Computed values

DFT (r2SCAN) run on Ra2YMoO6 [Fm-3m, #225], (001) biaxial strain, ε = +1.5% finished: electronic density of states near the Fermi level (within about 0.2 eV) = 0.410 states/eV per atom, strain energy E_s = 6.399 meV atom⁻¹, mean in-plane stress σ_∥ (positive = tensile) = 4.298 GPa
DFT (LDA) run on TiRhCuSi2 [I-4m2, #119] finished: electronic density of states near the Fermi level (within about 0.2 eV) = 0.451 states/eV per atom
r²SCAN+rVV10 run on Sc2InS [R-3m, #166] finished: electronic density of states near the Fermi level (within about 0.2 eV) = 0.472 states/eV per atom, average electron speed at the Fermi level = 4.434 10⁵ m/s
mBEEF run on Mo2Si [I4/mcm], +1.8% shear strain between [100] and [001] finished: electronic density of states near the Fermi level (within about 0.2 eV) = 0.728 states/eV per atom, strain energy E_s = 2.144 meV atom⁻¹, σ_shear = 2.683 GPa
optPBE-vdW run on LuNiGa [P-6m2, #187], cell parameters taken from LaNiGa finished: electronic density of states near the Fermi level (within about 0.2 eV) = 0.808 states/eV per atom, average electron speed at the Fermi level = 4.964 10⁵ m/s, maximum spin magnetic moment on a single atom = 0.000 Bohr magnetons
DFT (LDA) run on ZrTa3Al2C2 [P3m1, #156] finished: electronic density of states near the Fermi level (within about 0.2 eV) = 0.349 states/eV per atom
DFT (r2SCAN) run on InSi2 [R-3m] finished: electronic density of states near the Fermi level (within about 0.2 eV) = 0.240 states/eV per atom, average electron speed at the Fermi level = 12.34 10⁵ m/s, Drude ħω_p (rms average over x, y and z) = 6.977 eV, free-carrier plasma energy in the ab plane = 5.743 eV, ω_p ∥ c = 8.948 eV, ⟨ρλ⟩ (orientational average) = 13.59 10⁻¹⁶ Ω m²
r²SCAN+rVV10 run on TiCuAl4 [Amm2] finished: electronic density of states near the Fermi level (within about 0.2 eV) = 0.312 states/eV per atom, Drude ħω_p (rms average over x, y and z) = 4.069 eV, ⟨ρλ⟩ (orientational average) = 18.57 10⁻¹⁶ Ω m²